CaSn2Te3 [P-3m1] | MS0 | ΔE_f -0.70 eV/atom
ordered GeS0.5Se0.5 [R-3m, #166] | DFT-r2SCAN | ΔE_f -0.14 eV/atom
BaZnOSe [P3m1, #156] | r²SCAN+rVV10 | ΔE_f -1.98 eV/atom
RbNaPH [P3m1, #156] | DFT-HSE06 | ΔE_f -0.36 eV/atom
strontium calcium magnesium selenide (SrCa3Mg2Se6) [C2, #5] | AM05 | ΔE_f -1.71 eV/atom
RbPtO6I [P312, #149] | DFT (LDA) (remark: doubtful: it includes the strain energy of another functional's geometry) | ΔE_f -0.99 eV/atom
ordered InI0.5Cl0.5 [C2/m, #12] | DFT-PBEsol | ΔE_f -0.62 eV/atom
KRh2P2 [I4/mmm] | PET-MAD-S 1.6 (machine-learned potential) | ΔE_f -0.86 eV/atom
palladium platinum sulfide (PdPt3S4) [Fmmm, #69] | DFT-PBEsol | ΔE_f -0.44 eV/atom
intermetallic FeNi5 [P4/mmm, #123] | MACE-MPA-0 (machine-learned potential) | ΔE_f -0.02 eV/atom
intermetallic Ru2Rh2Co [Immm, #71] | DFT (LDA) (remark: doubtful: it includes the strain energy of another functional's geometry) | ΔE_f 0.08 eV/atom
intermetallic HfAgCu [I4mm, #107] | DFT-PBEsol | ΔE_f -0.06 eV/atom
GeSn5C2 [R3m] | PET-MAD-S 1.6 (machine-learned potential) | ΔE_f 0.59 eV/atom
TiAuIn2 [P4/mmm] | DFT-HSE06 | ΔE_f -0.24 eV/atom
K4Cu4Se3S [Imm2] | DFT-PBEsol | ΔE_f -0.67 eV/atom
K4IClBr2 [I-4] | WC | ΔE_f -1.73 eV/atom